First-principles data

compound	space group	case	theory	remark	result
clean C54 TiSi2(001) surface	-	surface Ti atom (bonded to 8 Si, and to S of the adsorbate; level with the adsorbate-free surface's top heavy atom) beside intact adsorbed BuSH, coverage 0.64 per nm²	RPBE ΔSCF on r2SCAN+rVV10 geometries	its lab check passed, but had no case like this; the thin slab distorts; the surface is metastable, as it has a lower form	core-level Ti 2p3/2 binding-energy shift (relative to the substrate's own line) 0.47 eV
H-covered Si(110) surface, apart from the reacting sites	-	reaction SiH3Cl(g) → SiH2Cl* + H* (dissociative adsorption) at two top atoms that surface each other across a trough (bare Si and bare Si), 1.25 nm² cell	HSE06-D3(BJ)//r2SCAN+rVV10	not checked against measurements	adsorption energy before reaction (negative if bound) -0.37 eV; reaction energy (from the separated reactants to the product) -2.60 eV
wurtzite InN	P6_3mc, hexagonal	As at the In position, charge +2, no free-carrier scattering, 1e20 defects/cm³, averaged over directions	HSE06 (partly with r2SCAN force constants) + T-matrix and Boltzmann transport	the same calculation in r2SCAN missed its lab check on dopants that give free carriers; the defect's scattering is probably a little low	lattice thermal conductivity at 300 K (with only the defect's force-constant change) 74.9 W/(m K)
AlN in the amorphous state	-	reaction Al-N + H2 → Al-H + H-N of one molecule with one Al-N bond, at one 1.79 Å bond picked for a low product, with the attacked Al bonded to 4 N, and the leaving N to 3 Al at angles of 107° and 136° to the bond	r2SCAN+rVV10	this method missed its lab check on reaction energies; a learned potential made the glass; other bonds change too; the search is unsure in glasses with a metal; the attacked bond doesn't fully break	free energy of reaction (each gas at 1 bar, 25 °C) -0.38 eV; free energy of reaction (each gas at 1 bar, 400 °C) 0.14 eV; free energy of reaction (each gas at 1 bar, 900 °C) 0.84 eV
β-Ga2O3	C2/m	interstitial C, net spin 1 μB at charge +3 and 0 μB at charge +2, in a metastable form at charge +2	r2SCAN meta-GGA	one charge is never the lowest (negative U); one vibration describes it poorly; the host also self-traps holes; such barriers missed their lab check, and real ones can be far lower	classical capture barrier from the configuration-coordinate curves (hole capture at charge +2) 0.07 eV
methylated a-SiO2 (SiOCH model) with 2.8 Si-CH3 and 1.4 OH per nm²	-	Si2Cl6 adsorbed on a full inhibitor layer of (dimethylamino)trimethylsilane (bound by SiMe3(NMe2) + H* → SiC3H9* + C2H7N; 0.7 per nm²), 1.45 nm² cell, gas at 10 Pa	transition-state theory on ωB97M-V//r2SCAN+rVV10	not checked against measurements; one patch of a glass that a learned potential made; the slab may have a lower form; with estimated vibrations	log10 of the equilibrium fractional coverage by the intact molecule, ignoring reactions (400 °C) -9.5
rhombohedral perovskite LaAlO3	-	O vacancy, in its lowest form at each charge	r2SCAN meta-GGA	rough, as the host's stress is far from linear; not checked against measurements	lowest principal value of the elastic dipole (positive if it expands the crystal) (charge 0) -4.7 eV; middle principal value of the elastic dipole (positive if it expands the crystal) (charge 0) -0.1 eV; highest principal value of the elastic dipole (positive if it expands the crystal) (charge 0) 0.0 eV
amorphous HfO2 with 6.7 OH per nm²	-	reaction Ru(tmm)(CO)3 → Ru(tmm)(CO)2* + CO (Ru(tmm)(CO)3 = tricarbonyl(trimethylenemethane)ruthenium) at a full inhibitor layer of acetic acid (bound by AcOH + OH* → C2H3O2* + H2O; 6.7 per nm²), 1.19 nm² cell, gas at 10 Pa	transition-state theory on HSE06-D3(BJ)//r2SCAN+rVV10	not checked against measurements; a structure isn't fully relaxed; a surface atom is drawn up, over an unknown barrier; from a constrained structure, not a true saddle; one patch of a glass that a learned potential made; other bonds change too; with estimated vibrations	log10 of the rate constant of the reaction from the adsorbed state in s⁻¹ (250 °C) -31.7
otherwise Cl-terminated Ge(001)-(2×1)	-	reaction B2H6(g) → BH3* + BH3(g) (dissociative adsorption) at the two atoms of one dimer (bare Ge and bare Ge), 2.56 nm² cell	r2SCAN+rVV10	this method missed its lab check on barriers; the products lie above the transition state; the saddle covers only part of the step	activation barrier (from the adsorbed state) 0.78 eV; transition-state energy (relative to the separated reactants) 0.23 eV; overall barrier (largest rise from any state to a later one, desorption included) 1.21 eV
a-ZrO2 on a-Al2O3	-	Al atom (bonded to 5 O at 1.83 to 1.95 Å; 1.6 Å from the defect's centre; 0.1 Å into the amorphous ZrO2 from the interface) at an O vacancy (charge +2; 1.7 Å into the amorphous ZrO2 from the interface) in a stack	HSE06 ΔSCF	atoms' shifts narrowly missed their lab check; one small model of the interface; includes a wider rearrangement of the stack; the frozen core made Al's shifts 12% off in test molecules; includes this model's interface dipole	core-level Al 2p binding-energy shift (relative to the mean line inside the amorphous Al2O3 without the defect) 0.79 eV
amorphous Al2O3 sandwiched between TiN(001) electrodes with 5.2 additional O atoms/nm²	-	N atom (bonded to 5 Ti at 2.04 to 2.17 Å; 4.0 Å from the defect's centre; in the electrode's outer plane) at La on Al's site (3.6 Å into the amorphous Al2O3 from the electrode's outer plane) in a stack	r2SCAN meta-GGA	one small model of the interface; the stack has a lower, rebuilt form; includes a wider rearrangement of the stack; atoms move off their sites	Bader charge of N (ground state) -1.67 e
the aqueous reaction H2O + H16OSi10 (SMILES O[SiH]1[SiH]2[SiH2][SiH]3[SiH2][SiH]([SiH2]2)[SiH2][SiH]1[SiH2]3) → H16O2Si10 (SMILES O[Si]1(O)[SiH]2[SiH2][SiH]3[SiH2][SiH]([SiH2]2)[SiH2][SiH]1[SiH2]3) + H2	-	undissociated molecules at 1 mol/L in pure water, no explicit solvent	ωB97M-V/C-PCM//B3LYP-D4	checked against only a few measurements	Gibbs energy of reaction at 25 °C -82.5 kJ/mol
amorphous InGaZnO4 with 6.9 OH per nm²	-	reaction [C4H9S]* + HfCl4 → Cl* + [C4H9S]HfCl3 at a full inhibitor layer of butanethiol (bound by BuSH + OH* → C4H9S* + H2O; 5.2 per nm²), 1.16 nm² cell, gas at 10 Pa	transition-state theory on optB88-vdW//r2SCAN+rVV10	not checked against measurements; from a constrained structure, not a true saddle; in the adsorbed product the ligand only bridges to the surface; one patch of a glass that a learned potential made; the separated products may be too high; the slab has a lower form; with estimated vibrations	log10 of the net rate per site in s⁻¹, ignoring competing reactions (150 °C) 0.2; log10 of the net rate per site in s⁻¹, ignoring competing reactions (250 °C) 0.4; log10 of the net rate per site in s⁻¹, ignoring competing reactions (350 °C) 0.1
second transition state in the aqueous cleavage of the Si-H bond of Si(GeH3)2(SiH3)-H (a cluster model of SiGe) by F⁻	-	3 further explicit waters, etchant at 1 mol/L, associative path; at this point: Si-H breaks and H transfer	ωB97M-V/SMD//B3LYP-D4	-	Si-H Wiberg bond order (bond to the leaving group) 0.14; intrinsic atomic orbital charge on the central Si 0.57 e; intrinsic atomic orbital charge on the leaving H -0.23 e
a single Mo adatom on Ru(0001) with Ge in a quarter of its top layer	-	-	DFT (PBEsol)	the added element's arrangement is assumed	distance to the nearest Ru atom (at its lowest site) 2.31 Å; height above the clean surface's outermost atom (at its lowest site) 1.52 Å; Bader charge (at its lowest site) 0.46 e; magnitude of its Hirshfeld spin moment (at its lowest site) 0.00 μB
pseudomorphic Co film on Au(100)	-	3 monolayers	r2SCAN+rVV10	-	work function 4.03 eV; shortest distance from the first layer to substrate Au 2.67 Å; Bader charge per atom of the first layer 0.25 e; magnitude of the top layer's Hirshfeld spin moment per atom 1.98 μB; top layer's d-band centre relative to the Fermi level -1.63 eV